Simulation summary

HSE06 ΔSCF on r2SCAN+rVV10 geometries predicts that an O atom (in C3H9O3Ti; bonded to C and Ti, and to Ti of the surface) of the adsorbed product of the step O-H* + Ti(OMe)4 → O-Ti(OMe)3* + MeOH on hydroxylated anatase TiO2 (001) facet with 4.7 singly coordinated OH groups per nm² (surface coverage 0.78 nm⁻²) (remark: not checked against measurements; the real surface's full reconstruction is left out; the product may have lower forms) has a core-level O 1s binding-energy shift (relative to O bonded to C and Ti in gaseous Ti(OMe)4) of 0.38 eV.
HSE06 ΔSCF on r2SCAN geometries predicts that an O atom (neighbours Ga at 1.80 Å (which has 4 O), Zn at 1.91 Å (5 O), Zn at 1.92 Å (4 O)) in amorphous In-Ga-Zn oxide (In:Ga:Zn = 3:2:1) (defect-free, quenched sample 5) (remark: not checked against measurements; a learned potential made the glass) has an oxygen 1s core-level binding energy minus its mean value in the film without defects of 0.02 eV.
r2SCAN ΔSCF on HSE06 geometries gives an O atom (bonded to 2 Si at 1.60 to 1.62 Å with an angle of 116°; 2.6 Å from the defect's centre; 4.1 Å into the amorphous Si2N2O from the other interface) at a Si dangling bond (backed by two N and one O) with added OH (charge 0; 3.9 Å into the amorphous Si2N2O from the interface) in a stack of Si2N2O/Si(001) stack (remark: atoms' shifts narrowly missed their lab check; one small model of the interface) an O 1s CLS vs. mean BE inside defect-free a-Si2N2O of 0.73 eV.
PBEsol ΔSCF on r2SCAN geometries gives a complex of a C dopant on an O site and a Mg dopant on an Al site in alpha-aluminum(III) oxide (charge +1, atom: O with 1 C at 1.59 Å, 2 Al at 1.87 to 1.98 Å and 1 Mg at 2.04 Å, 1.6 Å from the defect) (remark: such values missed their lab check) an O 1s binding energy shift with respect to the pristine bulk of 1.51 eV.
LAK ΔSCF on r2SCAN geometries gives an O atom (neighbours Ga at 1.87 Å (which has 4 O), In at 2.00 Å (4 O), In at 2.25 Å (5 O); 2.16 Å from the defect) at an O vacancy (charge +2; the missing O was bonded to 3 In and 1 Ga; nearest metals In at 2.3 Å, Ga at 2.4 Å, In at 2.6 Å, In at 2.8 Å and In at 3.8 Å) in amorphous In-Ga-O with In:Ga = 1:1 (remark: not checked against measurements; a learned potential made the glass; without the cell's charged background, about 0.2 eV higher per unit of positive charge) an oxygen 1s core-level binding energy minus its mean value in the film without defects of 0.58 eV.
HSE06 ΔSCF on r2SCAN geometries predicts that a complex of an Al dopant on a Zr site and a Ti dopant on a Hf site in HfZrO4 (hafnium zirconate) (space group Pc, monoclinic) (polar orthorhombic phase, Hf and Zr in alternate (001) planes, charge -1, atom: O with 1 Ti at 1.89 Å, 1 Zr at 2.06 Å and 1 Hf at 2.17 Å, 1.9 Å from the defect) (remark: such values missed their lab check) has an O 1s core-level shift relative to the same site in the perfect crystal of -0.75 eV and an O 1s core-level binding energy shift relative to the average over O sites in the perfect crystal of -0.52 eV.
PBEsol ΔSCF on HSE06 geometries predicts that an O atom (bonded to 1 Si at 1.62 Å, 1 Hf at 2.10 Å and 1 Zr at 2.42 Å; 3.1 Å from the defect's centre; at the interface) at an O vacancy with added 2 H (charge 0; 0.9 Å into the orthorhombic Hf0.5Zr0.5O2 from the interface) in a stack of amorphous SiO2 with an orthorhombic Hf0.5Zr0.5O2(100) overlayer (remark: atoms' shifts narrowly missed their lab check; one small model of the interface; the alloy is an ordered stand-in) has an O 1s core-level binding energy shift, referenced to the mean line inside orthorhombic Hf0.5Zr0.5O2 without the defect of 0.20 eV, an initial-state part of the O 1s CLS referenced to the defect-free o-Hf0.5Zr0.5O2 mean line of -0.45 eV and a final-state relaxation contribution to the O 1s binding energy shift relative to the average for atoms inside pristine orthorhombic Hf0.5Zr0.5O2 of 0.65 eV.
r2SCAN ΔSCF on HSE06 geometries predicts that an O atom (bonded to 4 Hf at 2.11 to 2.36 Å; 2.3 Å from the defect's centre; 5.2 Å into the monoclinic HfO2 from the interface) at an O vacancy (charge +1; spin moment 1 μB; 5.9 Å into the monoclinic HfO2 from the interface) in a stack of monoclinic HfO2(001)/amorphous SiO2 stack (remark: atoms' shifts narrowly missed their lab check; one small model of the interface; the mean of any spin-split line) has a shift in the oxygen 1s binding energy from its average in the interior of the monoclinic HfO2 in the structure without the defect of 0.78 eV.
HSE06 ΔSCF on r2SCAN geometries gives an O atom (neighbours Ga at 1.89 Å (which has 4 O), In at 2.09 Å (6 O), In at 2.25 Å (6 O); 2.84 Å from the defect) at an O vacancy holding one H (charge -1; as H on metal; the missing O was bonded to 3 In and 1 Zn; nearest metals In at 1.8 Å, In at 2.2 Å, Zn at 2.2 Å, In at 2.3 Å and Zn at 3.7 Å) in amorphous In-Ga-Zn oxide (In:Ga:Zn = 2:1:2) (remark: not checked against measurements; a learned potential made the glass; it may ionize in a larger cell; metals trap two of the electrons, and in HSE06 such forms are almost never as stable as charge +1; without the cell's charged background, about 0.2 eV higher per unit of positive charge) an oxygen 1s core-level binding energy minus its mean value in the film without defects of -0.49 eV.
LAK ΔSCF on r2SCAN geometries predicts that an O atom (bonded to 1 Pt at 2.05 Å and 2 Zr at 2.07 to 2.14 Å; 2.1 Å into the amorphous ZrO2 from the electrode's outer plane) in a stack of amorphous ZrO2 between Pt(111) electrodes (remark: atoms' shifts narrowly missed their lab check; one small model of the interface; the shift's zero is unsure by a few tenths of an eV) has an O 1s binding energy shift relative to the average in amorphous ZrO2 at 3 to 5.5 Å from the metal of 0.01 eV.
PBEsol ΔSCF on HSE06+D3(BJ) geometries gives an O atom (bonded to 2 Al at 1.71 to 1.72 Å with an angle of 116°; 0.0 Å from the defect's centre; 1.1 Å into the amorphous Al2O3 from the interface) at an O dangling bond (backed by two Al) (charge -1; 1.1 Å into the amorphous Al2O3 from the interface) in a stack of amorphous Al2O3 on monolayer MoS2 (remark: atoms' shifts narrowly missed their lab check; one small model of the interface; includes a wider rearrangement of the stack; not converged with the cell's size) an O 1s CLS vs. mean BE inside defect-free a-Al2O3 of -2.05 eV and a ΔE_init(O 1s) relative to the mean binding energy inside defect-free a-Al2O3 of -1.60 eV.
HSE06 ΔSCF gives an O atom (bonded to 2 Si at 1.61 Å with an angle of 149°; 4.4 Å from the defect's centre; 3.8 Å into the amorphous SiO2 from the interface) at a Si dangling bond (backed by two N and one O) with added O (charge -1; 0.1 Å into the amorphous Si3N4 from the interface) in a stack of SiO2 on Si3N4 (remark: atoms' shifts narrowly missed their lab check; one small model of the interface; a lower structure may be missing) a change in the same atom's O 1s binding energy on introducing the defect of -0.43 eV.
r2SCAN ΔSCF predicts that an O atom (neighbours Ga at 1.95 Å (which has 4 O), In at 2.09 Å (4 O), In at 2.26 Å (5 O), In at 2.43 Å (6 O); 2.96 Å from the defect) at an O vacancy holding one H (charge +1; as H on metal; the missing O was bonded to 2 In and 2 Ga; nearest metals Ga at 1.9 Å, In at 2.3 Å, Ga at 2.5 Å, In at 2.8 Å and Ga at 3.6 Å) in amorphous multicomponent oxide with In, Ga and Zn cations in a mole ratio of 2:3:1 (remark: not checked against measurements; a learned potential made the glass; without the cell's charged background, about 0.2 eV higher per unit of positive charge) has an oxygen 1s core-level binding energy minus its mean value in the film without defects of 0.68 eV.
PBEsol ΔSCF on HSE06 geometries predicts that an O atom (bonded to 2 Si at 1.62 to 1.65 Å with an angle of 150°; 3.2 Å from the defect's centre; 0.7 Å into the amorphous SiO2 from the interface) at a Si dangling bond (backed by three O) (charge 0; spin moment 1 μB; 3.2 Å into the amorphous SiO2 from the interface) in a stack of SiO2 on Si0.5Ge0.5(001) strained to Si (remark: atoms' shifts narrowly missed their lab check; one small model of the interface; the alloy is an ordered stand-in; the mean of any spin-split line) has an O 1s CLS vs. mean BE inside defect-free a-SiO2 of -0.65 eV.
PBEsol ΔSCF on r2SCAN+rVV10 geometries predicts that an O atom (bonded to C, and to Hf of the surface) of intact adsorbed acetone on monoclinic HfO2 (-111) surface after fluorination (18.3 × 10¹⁴ F atoms/cm²) (surface coverage 0.76 nm⁻²) (remark: not checked against measurements; the surface is metastable, as it has a lower form; a bond of the surface opens) has a core-level O 1s binding-energy shift (relative to O bonded to C in gaseous acetone) of 1.51 eV.
r2SCAN ΔSCF gives an O atom (neighbours Zn at 1.92 Å (which has 4 O), Zn at 1.94 Å (4 O), Zn at 1.99 Å (4 O), Zn at 2.03 Å (4 O)) in amorphous Ga-Zn oxide (Ga:Zn = 1:5) (defect-free, quenched sample 6) (remark: not checked against measurements; a learned potential made the glass) an oxygen 1s core-level binding energy minus its mean value in the film without defects of 0.40 eV.
HSE06 ΔSCF on r2SCAN+rVV10 geometries predicts that an O atom (in HO2; bonded to H and O) of reacted O2 (turned into HO2 (with H from the slab, on C)) on 4H-SiC(000-1):H (one H on every first-layer C) (surface coverage 1.02 nm⁻²) (remark: not checked against measurements; other products may be lower; less sure, as electrons probably drifted into a level that the hole pulls down) has an E_B(O 1s) − E_B(O 1s of O bonded to 2 H in gas-phase H2O) of -3.63 eV.
HSE06 ΔSCF predicts that an O atom (bonded to 1 Ga at 1.85 Å, 1 Zn at 2.01 Å and 1 In at 2.13 Å; 3.1 Å from the defect's centre; 4.5 Å into the amorphous InGaZnO4 from the interface) at an O vacancy with added F (charge +1; 1.9 Å into the amorphous InGaZnO4 from the interface) in a stack of amorphous SiO2 on an amorphous InGaZnO4 substrate (structural model 2) (remark: atoms' shifts narrowly missed their lab check; one small model of the interface) has a change in the same atom's O 1s binding energy on introducing the defect of 0.56 eV.
HSE06 ΔSCF on r2SCAN geometries gives an O atom (neighbours In at 2.00 Å (which has 5 O), In at 2.08 Å (6 O), In at 2.11 Å (5 O)) in amorphous In2O3 (defect-free, quenched sample 7) (remark: not checked against measurements; a learned potential made the glass) an oxygen 1s core-level binding energy minus its mean value in the film without defects of -0.56 eV.
LAK ΔSCF on r2SCAN geometries gives an O atom (neighbours Zn at 2.00 Å (which has 4 O), Zn at 2.02 Å (4 O), Zn at 2.07 Å (4 O), In at 2.12 Å (4 O); 2.32 Å from the defect) at an O vacancy (charge +2; the missing O was bonded to 2 In and 1 Zn; nearest metals Zn at 2.1 Å, In at 2.4 Å, In at 2.8 Å, Zn at 3.1 Å and Zn at 3.1 Å) in amorphous multicomponent oxide with In, Ga and Zn cations in a mole ratio of 2:1:3 (remark: not checked against measurements; a learned potential made the glass; includes a lasting rearrangement of the glass; without the cell's charged background, about 0.2 eV higher per unit of positive charge) an oxygen 1s core-level binding energy minus its mean value in the film without defects of 0.56 eV.
r2SCAN ΔSCF gives an O atom (bonded to 4 Hf at 2.04 to 2.56 Å; 3.2 Å from the defect's centre; 4.5 Å into the amorphous HfO2 from the electrode's outer plane) at F on O's site (1.8 Å into the amorphous HfO2 from the electrode's outer plane) in a stack of a-HfO2 between two Ti3AlC(001) contacts (remark: atoms' shifts narrowly missed their lab check; one small model of the interface; the stack's own moments are left out; the shift's zero is unsure by a few tenths of an eV) a ΔBE(O 1s) vs. the defect-free a-HfO2 average at 3–5.5 Å from the metal of -0.21 eV.
r2SCAN ΔSCF gives an O atom (neighbours Ga at 1.83 Å (which has 4 O), Ga at 1.85 Å (4 O), In at 2.53 Å (6 O); 2.79 Å from the defect) at an O vacancy (charge +2; the missing O was bonded to 1 In and 3 Ga; nearest metals Ga at 1.8 Å, Ga at 2.3 Å, In at 2.8 Å, Ga at 3.2 Å and Ga at 3.5 Å) in amorphous In-Ga-O with In:Ga = 1:2 (remark: not checked against measurements; a learned potential made the glass; without the cell's charged background, about 0.2 eV higher per unit of positive charge) an oxygen 1s core-level binding energy minus its mean value in the film without defects of -0.19 eV.
PBEsol ΔSCF on r2SCAN geometries predicts that Ni on Ti's site in tetragonal SrTiO3 (space group I4/mcm) (charge 0, atom: O with 1 Ni at 1.91 Å, 1 Ti at 1.97 Å and 4 Sr at 2.67 to 2.77 Å, 1.9 Å from the defect) (remark: such values missed their lab check) has an O 1s core-level shift relative to the same site in the perfect crystal of 0.03 eV and an O 1s core-level binding energy shift relative to the average over O sites in the perfect crystal of 0.02 eV.
HSE06 ΔSCF on r2SCAN geometries predicts that an O atom (neighbours Zn at 1.92 Å (which has 4 O), In at 2.05 Å (5 O), In at 2.12 Å (5 O); 2.5 Å from the defect) at an O vacancy (charge +2; the missing O was bonded to 3 In and 1 Zn; nearest metals In at 2.3 Å, In at 2.5 Å, In at 2.6 Å, In at 2.8 Å and Zn at 2.9 Å) in amorphous In-Zn-O with In:Zn = 2:1 (remark: not checked against measurements; a learned potential made the glass; includes a lasting rearrangement of the glass; without the cell's charged background, about 0.2 eV higher per unit of positive charge) has an oxygen 1s core-level binding energy minus its mean value in the film without defects of -0.35 eV.
r2SCAN ΔSCF on HSE06 geometries gives an O atom (bonded to 1 Al at 1.70 Å and 1 Hf at 1.90 Å with an angle of 148°; 5.2 Å from the defect's centre; 0.6 Å into the amorphous Al2O3 from the interface) at interstitial H (charge -1; 0.1 Å into the amorphous HfO2 from the interface) in a stack of amorphous Al2O3 capped with amorphous HfO2 (remark: atoms' shifts narrowly missed their lab check; one small model of the interface; includes a wider rearrangement of the stack) an O 1s CLS vs. mean BE inside defect-free a-Al2O3 of -0.76 eV.
r2SCAN ΔSCF gives an O atom (of a hydroxyl; neighbours Ga at 1.88 Å (which has 4 O), Zn at 2.02 Å (4 O); H at 0.980 Å; 0.98 Å from the defect) at interstitial H (charge +1; as a hydroxyl; nearest metals Ga at 2.4 Å, Zn at 2.4 Å, Ga at 2.6 Å, Ga at 3.1 Å and Ga at 3.3 Å) in amorphous Ga-Zn-O with Ga:Zn = 2:1 (remark: a learned potential made the glass; without the cell's charged background, about 0.2 eV higher per unit of positive charge) an oxygen 1s core-level binding energy minus its mean value in the film without defects of 1.56 eV.
r2SCAN ΔSCF on HSE06 geometries predicts that an O atom (bonded to 2 Si at 1.60 to 1.64 Å with an angle of 156°; 2.4 Å from the defect's centre; 1.5 Å into the amorphous SiO2 from the interface at the N face (000-1) of GaN) at interstitial H (charge +1; 0.1 Å into the amorphous SiO2 from the interface at the N face (000-1) of GaN) in a stack of GaN capped with SiO2 on its polar surfaces (remark: atoms' shifts narrowly missed their lab check; one small model of the interface) has an O 1s CLS vs. mean BE inside defect-free a-SiO2 of 1.03 eV.
HSE06 ΔSCF on r2SCAN geometries gives an O atom (neighbours Ga at 1.89 Å (which has 4 O), Ga at 1.92 Å (5 O), Zn at 1.92 Å (4 O); H at 2.25 Å; 2.25 Å from the defect) at interstitial H (charge -1; as H on metal; nearest metals Ga at 1.6 Å, Ga at 1.7 Å, Ga at 2.8 Å, Ga at 3.0 Å and Ga at 3.1 Å) in amorphous Ga-Zn-O with Ga:Zn = 5:1 (remark: not checked against measurements; a learned potential made the glass; usually not the lowest form at this charge; without the cell's charged background, about 0.2 eV higher per unit of positive charge) an oxygen 1s core-level binding energy minus its mean value in the film without defects of -0.95 eV.
PBEsol ΔSCF on r2SCAN+rVV10 geometries gives an O atom (in C3H7O; bonded to C, and to 3 Ta of the surface) of reacted iPrOH (split into C3H7O (on Ta) and H (on Ta)) on uncovered (110) face of tantalum (surface coverage 0.81 nm⁻²) (remark: not checked against measurements; other products may be lower) a core-level O 1s binding-energy shift (relative to O bonded to H and C in gaseous iPrOH, after adding the adsorbate-free surface's work function) of -1.34 eV.
PBEsol ΔSCF on r2SCAN geometries predicts that a complex of a Sr dopant on a La site and a Zr dopant on a La site in A-lanthanum sesquioxide (charge 0, atom: O with 1 Zr at 2.07 Å, 2 La at 2.38 Å and 1 Sr at 2.45 Å, 2.1 Å from the defect) (remark: such values missed their lab check) has an O 1s core-level shift relative to the same site in the perfect crystal of 0.28 eV and an O 1s core-level binding energy shift relative to the average over O sites in the perfect crystal of 0.41 eV.
r2SCAN ΔSCF on HSE06 geometries predicts that an O atom (bonded to 1 H at 0.99 Å, 1 Zn at 2.00 Å and 2 In at 2.17 to 2.18 Å; bonded to the added H; 7.3 Å into the amorphous In3GaZn2O8 from the interface) at interstitial H (charge +1; 6.8 Å into the amorphous In3GaZn2O8 from the interface) in a stack of amorphous In3GaZn2O8 capped with amorphous Al2O3 (remark: atoms' shifts narrowly missed their lab check; one small model of the interface) has an O 1s CLS vs. mean BE inside defect-free a-In3GaZn2O8 of 1.47 eV.
HSE06 ΔSCF on r2SCAN+rVV10 geometries gives an O atom (in C2H5O; bonded to C, and to 2 Y of the surface) of reacted EtOH (split into C2H5O (on Y) and H (on O)) on bixbyite Y2O3 exposing an adsorbate-free (111) plane (surface coverage 0.52 nm⁻²) (remark: not checked against measurements; other products may be lower) an O 1s CLS vs. O bonded to H and C in gas-phase ethanol of -3.35 eV.